First-principles data

With DFT-r2SCAN, we obtain for GaIn2Ir2 (space group Immm) a calculated band gap of 0.00 eV.